Computed values

Within AM05, the (110) surface of L10 FePd (P4/mmm) (3.8 Å film) is found to have a DOS near E_F (about ±0.2 eV) of 1.097 states/eV per atom, a spin polarisation near the Fermi level of -64.92 % and a max. atomic spin moment m_s of 3.123 μ_B.